First-principles data

## C9H16O5 (P21, #4)
r2SCAN+rVV10 results
formation energy from the elements: -0.41 eV/atom

## vacancy-ordered double perovskite K2PdCl6
r2SCAN + SOC results
bandgap (r2SCAN, SOC included): 1.31 eV

## ZnAl6 (Cmcm, #63)
DFT-r2SCAN results
reflectivity (450 nm): 91 %
reflectivity (550 nm): 91 %
reflectivity (633 nm): 91 %
reflectivity (650 nm): 91 %

## K5CuSb2 (R-3m, #166)
r2SCAN+rVV10 results
magnitude of e²qQ/h at the Sb site: 10.1 MHz
highest-frequency Sb NQR line: 3.03 MHz

## Mg8Au3Bi2 (Cmmm, #65)
DFT-r2SCAN results
principal EFG component Vzz at the Bi site: 26.2 ×10²¹ V/m²
asymmetry parameter of the electric field gradient at Bi: 0.05
magnitude of e²qQ/h at the Bi site: 267 MHz
highest-frequency Bi NQR line: 44.6 MHz

## BaPbMgBr6 (P-31c, #163)
r2SCAN+rVV10 results
formation energy from the elements: -1.70 eV/atom

## BaPb4Cl10 (R-3m)
DFT-HSE06 results
computed bandgap: 4.60 eV

## Rb2CrCl4 (I4/mmm, #139)
r2SCAN+U+rVV10 results
abs. cross section per particle volume (small sphere in water, 400–700 nm): 0.45 μm²/μm³
abs. cross section per particle volume (small sphere in water, 700–1350 nm): 9.7 μm²/μm³

## BaNbF6 (P-1)
r2SCAN shifted to the HSE06 gap results
zero-frequency electronic refractive index: 1.59
ε∞: 2.51
index of refraction n for 589 nm light: 1.60
Δn(λ → ∞): 0.046
double refraction for 589 nm light: 0.048
direct-transition absorption onset at α = 1 × 10⁴ cm⁻¹: 3.78 eV

## Rb3Au7 (Cmmm, #65)
DFT-r2SCAN results
shear modulus G: 17.2 GPa
modulus of elasticity: 46.8 GPa
transverse contraction ratio: 0.36
volumetric mass density: 9.86 g/cm3
bulk modulus B: 53.4 GPa
universal anisotropy index (5G_V/GR + KV/KR − 6): 1.6

## Sr2ZnGe (P21/m, #11)
DFT-r2SCAN results
electron occupation of the 3d subshell per zinc atom: 10
zinc 3d band centre (filled states only, valence band top at zero): -7.21 eV
electron occupation of the 4s subshell per germanium atom: 1.8
germanium 4s band centre (filled states only, valence band top at zero): -7.78 eV
electron occupation of the 4p subshell per germanium atom: 4.3
germanium 4p band centre (filled states only, valence band top at zero): -1.41 eV

## HfTaV4 (F-43m, #216)
DFT-r2SCAN results
volume per atom: 15.6 Å³ per atom